Simulation summary

formula	symmetry	theory	electronic DOS in a window of about ±0.2 eV centered on the Fermi energy [states/eV per atom]
ordered W0.5Mo0.5Ru3	P-6m2	PBEsol	0.997